First-principles data

- rhombohedral BaPdZnIn (space group R3m): DFT-PBEsol density of states within about 0.2 eV of the Fermi level 0.560 states/eV per atom, mean Fermi velocity 4.643 10⁵ m/s
- tetragonal CaZrIr2 (space group P4/mmm): DFT-r2SCAN (remark: doubtful) density of states within about 0.2 eV of the Fermi level 0.366 states/eV per atom, mean Fermi velocity 5.636 10⁵ m/s
- rhombohedral LaNi2Sn (space group R-3m): r²SCAN+SOC density of states within about 0.2 eV of the Fermi level 0.799 states/eV per atom, mean Fermi velocity 3.741 10⁵ m/s
- rhombohedral Li4CaN2 (space group R-3m): DFT-HSE06 density of states within about 0.2 eV of the Fermi level 0.189 states/eV per atom
- Ta2NbHfN4 (space group Pmm2): DFT-r2SCAN density of states within about 0.2 eV of the Fermi level 0.416 states/eV per atom
- trigonal Pt2Rh (space group P-3m1): DFT-PBEsol density of states within about 0.2 eV of the Fermi level 1.810 states/eV per atom, mean Fermi velocity 3.714 10⁵ m/s, Drude plasma energy (mean over directions) 8.128 eV, Drude plasma energy (in the basal plane) 8.251 eV, Drude plasma energy (along c) 7.876 eV, resistivity times mean free path, ρλ (mean over directions) 3.599 10⁻¹⁶ Ω m²
- orthorhombic Y2Cu2In (space group Immm): optB86b-vdW density of states within about 0.2 eV of the Fermi level 0.815 states/eV per atom
- cubic Y3GaN (space group Pm-3m): WC density of states within about 0.2 eV of the Fermi level 0.376 states/eV per atom